According to mBEEF, ordered Cs0.2Rb0.8Br(110) surface (I4/mmm, tetragonal) (10.4 Å thin film) has a calculated minimum direct band gap of 4.953 eV.
According to DFT-r2SCAN, the (100) facet of scandium sesquitelluride (Sc2Te3) (Fddd, orthorhombic) (6.1 Å thin film) has a specific surface energy of 0.69 J m⁻².
At the DFT-r2SCAN level, MnCo5Zn2 (I4/mmm, tetragonal) shows a ΔH_f of -0.03 eV per atom.
At the SevenNet-l3i5 (machine-learned potential) level, Pd6Au2Ag (C2/m) shows a Hill shear modulus of 44.62 GPa, a polycrystalline Young's modulus (Hill) of 122.0 GPa, a Poisson's ratio ν_H in the Hill approximation of 0.367, a polycrystalline longitudinal sound velocity of 4.057 km s⁻¹, a polycrystalline transverse sound velocity of 1.857 km s⁻¹ and a Debye temperature from elastic constants of 245.9 K.
According to rMS-RPBEl, a slab cut parallel to the (110) plane of LaYRuCu (roughly 7 angstroms thick) has a D(E) averaged from about 0.2 eV below to about 0.2 eV above E_F of 0.697 states/eV per atom.
According to r²SCAN+SOC, β-Mn-type Mo3Al2C(001) surface (6.8 Å thin film) (remark: doubtful: it includes the strain energy of another functional's geometry) has a specific surface energy of 2.51 J m⁻².
At the DFT-PBEsol level, a vanadium-on-Mo substitution (11-fold site) in Mo3Al8 (C2/m, monoclinic) (sublattice concentration 1/9) shows a D(E) averaged from about 0.4 eV below to about 0.4 eV above E_F of 0.314 states/eV per atom.
At the HISS level, CsClF2 (Pnnm, orthorhombic) shows a calculated max. energy gap near E_F of 6.757 eV and a calculated highest occupied to lowest unoccupied eigenvalue gap of 6.757 eV.
According to r²SCAN+SOC, a Pb-on-Ir substitution in A15 Nb3Ir (sublattice concentration 1/8) has a D(E) averaged from about 0.4 eV below to about 0.4 eV above E_F of 0.765 states/eV per atom.
According to DFT-HSE06, a slab cut parallel to the (110) plane of ordered MgZr0.5Ti0.5 (~8 Å thick, outermost Mg replaced by Zn) has a work function Φ of 3.53 eV.
According to DFT-HSE06, Nb5In2(100) surface (C2/m, monoclinic) (14.9 Å thin film) has a D(E) averaged from about 0.2 eV below to about 0.2 eV above E_F of 0.586 states/eV per atom.
At the DFT-r2SCAN level, a (110) film of Mg2AuAg (about 9 Å thick, with Pd for the outermost Ag) (remark: doubtful) shows a D(E) averaged from about 0.2 eV below to about 0.2 eV above E_F of 0.366 states/eV per atom.
At the DD-RSH-CAM level, a Mn-on-Zn substitution (site 3 of 3) in 6H-zinc(II) sulfide (P63mc, hexagonal) (sublattice concentration 1/18) shows a calculated max. energy gap near E_F of 3.910 eV, a calculated highest occupied to lowest unoccupied eigenvalue gap of 3.910 eV, a total magnetic moment per cell of 5 μ_B and a maximum local spin moment of 4.555 μ_B. Experimentally, undoped ZnS (6H, P63mc) has a band gap of 3.84 eV.
At the DFT-r2SCAN level, MgZn2Se2Te(100) surface (Imm2, orthorhombic) (8.3 Å thin film) shows a conduction band minimum below the vacuum level of 3.28 eV.
At the DFT-PBEsol level, La6Li6BiSb7 (R3, rhombohedral) shows an atomic volume of 24.3 Å^3/atom.
According to AM05, K2PdS2(010) surface (Cmc21, orthorhombic) (11.5 Å thin film) has a calculated E_g of 0.25 eV.
At the DFT-PBEsol level, the (001) surface of Ta3Al2C (P4132) (5.3 Å film) shows a calculated E_g of 0.00 eV.
At the r²SCAN+rVV10 level, a neutral B interstitial in FePd3 (P63/mmc, hexagonal) (in the iron-rich limit, using a cell of 24 atoms) (remark: doubtful: it includes the strain energy of another functional's geometry) shows an E_f of 0.11 eV.
At the optB88-vdW level, a slab cut parallel to the (101) plane of W2Cr (≈12-Å-thick layer, film plane {310} in the underlying cubic frame) shows a work function Φ of 4.09 eV.
At the mTASK level, YWC2 (Pnma, orthorhombic) shows a D(E) averaged from about 0.4 eV below to about 0.4 eV above E_F of 0.278 states/eV per atom.
According to EAM (force field), Pd3Cu (P63/mmc, hexagonal) has a lowest optical-branch frequency at the BZ center (negative for an imaginary mode) of 75.35 cm-1.
At the DFT-PBEsol level, a slab cut parallel to the (10-10) plane of Fe2Ge (roughly 11 angstroms thick) shows a D(E) averaged from about 0.2 eV below to about 0.2 eV above E_F of 0.807 states/eV per atom, a spin polarization near the Fermi level of -56.97 % and a maximum local spin moment of 2.542 μ_B.
At the HSE12s level, BaVAs2O8(100) surface (C2/m, monoclinic) (4.1 Å thin film) shows a magnetization M of 0.08 μB/atom.
According to DFT-PBEsol, MnGaGe(100) surface (I4/mmm, tetragonal) (7.8 Å thin film) has a work function Φ of 4.64 eV.
According to PET-OMat-S (machine-learned potential), neutral Fe on the Pt site in Fe2Co2Pt (R3m, rhombohedral) (35-site supercell, all Δμ = 0 relative to the elemental phases) has an E_f of -0.06 eV.
According to DFT-PBEsol, Te substituting for Cl (4-fold site) in KMgCl3 (P4/mbm) (1 in 24) has a total magnetic moment per cell of 1 μ_B and a maximum local spin moment of 0.495 μ_B.
At the DFT-PBEsol level, an Au-on-Al substitution (12-fold site) in ε-Fe5Al8 (sublattice concentration 1/16) shows a D(E) averaged from about 0.4 eV below to about 0.4 eV above E_F of 0.545 states/eV per atom, a spin polarization near the Fermi level of -36.55 % and a maximum local spin moment of 1.916 μ_B.
According to DFT (LDA), the (110) surface of BaCa4Zn (P4/mmm) (5.4 Å film) has a work function Φ of 2.76 eV.
According to PET-OMat-S (machine-learned potential), Sc2FeIn (P4/mmm) has a lowest optical-branch frequency at the BZ center (negative for an imaginary mode) of 118.1 cm-1.
At the r²SCAN+SOC level, La2Ir4ZnGe3 (P-4m2) shows a D(E) averaged from about 0.4 eV below to about 0.4 eV above E_F of 0.502 states/eV per atom.
At the DFT-PBEsol level, Hf4CN(110) surface (I41md, tetragonal) (8.0 Å thin film) shows a work function Φ of 3.38 eV.
At the DFT (LDA) level, Ir2SbAsTe2 (P21, monoclinic) (remark: doubtful: it includes the strain energy of another functional's geometry) shows a ΔH_f of -0.43 eV per atom.